Simulation summary

Si-site Sn at the symmetric tilt grain boundary with (112) boundary plane and [1-10] tilt axis in C11b MoSi2, solute on the roomiest Si site, 0.82 nm² of boundary per solute atom
functional: DFT (r2SCAN)
remark: not checked against measurements
ΔE_seg from a substitutional site in bulk MoSi2 (negative = attractive): -0.66 eV